| formula | symmetry | theory | total magnetic moment per atom [μ_B/atom] |
|---|---|---|---|
| Cu2HgSnSeS3 | Cm, no. 8 | r2SCAN meta-GGA | 0.00 |